Simulation summary

Within r2SCAN-D4//ωB97X-D3(BJ), the gas-phase ion-pair formation e⁻ + Si(OH)(OtBu)3 → Si(OH)(OtBu)2⁺ + OtBu⁻ + e⁻ (remark: not checked against measurements) is found to have a thermodynamic threshold (T = 0 K) of 9.19 eV.
An O atom (bonded to 2 In and 2 Zn; 2.71 Å from the defect) at an O vacancy holding one H (charge +1; as H on metal; the missing O was bonded to 3 In and 1 Zn; nearest metals In at 1.8 Å, In at 2.5 Å, In at 2.8 Å, In at 2.9 Å and Zn at 3.0 Å) in InGaZnO4 (amorphous, low density, 5.53 g/cm³) was studied in LAK on r2SCAN geometries (remark: such values missed their lab check; a learned potential made the glass), where its ¹⁷O quadrupolar coupling constant C_Q equals -1.35 MHz.
the gallium silicate model compound Si(OH)3-OGa(OH)2(H2O) undergoing Si–O cleavage by HF combined with H3O⁺ in aqueous medium (3 extra explicit H2O, [preassociated etchant] = 1 M, associative mechanism) was studied in r2SCAN-D4/SMD//B3LYP-D4 (remark: this method missed its lab check; includes the metal's uptake of water; the metal may hold too few waters; forms with a further bridge, which can be much lower, were left out), where its relative free energy ΔG of the adduct INT3 at 25 °C with the separated reactants as reference equals -3.6 kJ mol⁻¹, its ΔG of adduct intermediate IM4 with respect to the separate reactants at 25 °C equals -15.0 kJ mol⁻¹, its free energy of TS5 (Si-O bond breaking) at 25 °C with respect to the separated reactants equals -0.8 kJ mol⁻¹ and its ΔGPC relative to isolated reactants (T = 25 °C) equals -32.6 kJ mol⁻¹.
Within LDA, the polar Pca2₁ phase of Hf0.5Zr0.5O2 with 6.25 cat.% Si (single-domain (111) epitaxial film at 0% in-plane biaxial strain, single Hf15Zr15Si2O64 SQS, 1 ∥ long axis, 3 ∥ polarization defined relative to the fluorite phase) (remark: not checked against measurements) is found to have an elastic modulus C44 of 69 GPa, an elastic modulus C55 of 40 GPa and an elastic modulus C66 of 100 GPa.
A C atom (in CH3Ga; bonded to 3 H and Ga) of reacted GaMe3 (split into CH3Ga (on Ru) and 2 × CH3 (on Ru)) on clean Ru(0001) (coverage 0.99 × 10¹⁴ cm⁻²) was studied in r2SCAN on r2SCAN+rVV10 geometries (remark: other products may be lower), where its net Bader charge of the carbon atom in the ground state equals -0.45 e, its Bader charge on core-ionised C, counting the hole's positive charge equals -1.20 e and its increase in the adsorbate's Bader electron population with the core hole (an overestimate of the charge transfer) equals 0.84.
hydrolytic Si–N scission by liquid H2O in a Si(NHSiH3)(NH2)2-NH2 cluster representing silicon nitride (associative pathway in pure water, 3 extra explicit H2O) was studied in PBE0-D3(BJ)/SMD//B3LYP-D4 (remark: this method missed its lab check), where its ΔG of the reactant complex vs. separated reactants (25 °C) equals 1.5 kJ mol⁻¹, its free energy of the Si–O bond-forming transition state TS1 relative to the isolated reactants at 25 °C equals 72.5 kJ mol⁻¹, its relative Gibbs energy of intermediate 1 (adduct, 25 °C, separated reactants = 0) equals -10.0 kJ mol⁻¹, its relative Gibbs energy of TS2 (hydrogen transfer, 25 °C, separated reactants as zero) equals 9.3 kJ mol⁻¹, its second-intermediate free energy referenced to the free reactants (adduct, 25 °C) equals -5.7 kJ mol⁻¹ and its relative free energy ΔG of the adduct INT3 at 25 °C with the separated reactants as reference equals -22.2 kJ mol⁻¹.
An O atom (bonded to 2 In and 1 Ga at 1.82 to 2.24 Å) in amorphous indium gallium oxide with an atomic In:Ga ratio of 3:1 (no defects, quench #3) was studied in HSE06 on r2SCAN geometries (remark: such values missed their lab check; a learned potential made the glass), where its ¹⁷O quadrupolar coupling constant C_Q equals 5.64 MHz.
Within r2SCAN+rVV10, monoclinic ZrO2 of space group P21/c doped with Al (6.25% of cation sites) and Ga (6.25% of cation sites), compensated by vacancies on 3.12% of O sites (fully relaxed, single Zr28Al2Ga2O62 SQS) is found to have an ECN(Al) of 5.1, an average length of bonds to Al of 1.907 Å, an ECN(Zr) of 6.5, an average length of bonds to Zr of 2.128 Å, an ECN(Ga) of 4.9 and an average length of bonds to Ga of 1.949 Å.
Within transition-state theory on optB88-vdW//r2SCAN+rVV10, the reaction O-H* + WF6 → O-WF5* + HF at a full inhibitor layer of bis(dimethylamino)dimethylsilane (bound by SiMe2(NMe2)2 + H* → SiC4H12N* + C2H7N; 1.8 per nm²), less one molecule per cell, on amorphous Al2O3 surface with an OH density of 7.2 nm⁻² (cell footprint 1.11 nm², gas pressure set to 10 Pa) (remark: not checked against measurements; one patch of a glass that a learned potential made; other bonds change too; the slab has a lower form; with estimated vibrations) is found to have a log10 of the reverse rate constant in s⁻¹ at 400 °C of 0.3, an Arrhenius activation energy for product desorption into the gas phase at 400 °C of 0.73 eV and a log10 of the rate coefficient for desorption of the gaseous product in s⁻¹ at 400 °C of 10.3.
The F interstitial in cubic Ni3Al (trinickel aluminide) in Pm-3m (p(F2) = 1 bar, compound formation neglected) was studied in r2SCAN (remark: not checked against measurements; run without spin, though r2SCAN would give the crystal moments), where its log₁₀ solubility of F (F/host atomic ratio) at 100 °C equals -14.9, its log₁₀ solubility of F (F/host atomic ratio) at 400 °C equals -10.2 and its log₁₀ solubility of F (F/host atomic ratio) at 800 °C equals -7.9.
Within PBE0-D3(BJ)//ωB97X-D3(BJ), the gas-phase dissociative electron attachment e⁻ + InMeBr2 → InMeBr + Br⁻ (remark: not checked against measurements) is found to have a thermodynamic threshold (T = 0 K) of 0.13 eV.
Within PBEsol + Boltzmann transport with a constant mean free path, orthorhombic RhGa3 in Cmcm (r²SCAN geometry, a < c < b setting) (remark: not checked against measurements) is found to have an orbital magnetoresistance with the field perpendicular to the current (three-axis average, field × mean free path = 100 T nm) of 1.1 %, an orbital magnetoresistance with the field perpendicular to the current (three-axis average, field × mean free path = 1000 T nm) of 38 %, an ordinary (orbital) longitudinal magnetoresistance averaged over three axes at a field–mean-free-path product of 100 T nm of 0.59 % and an ordinary (orbital) longitudinal magnetoresistance averaged over three axes at a field–mean-free-path product of 1000 T nm of 15 %.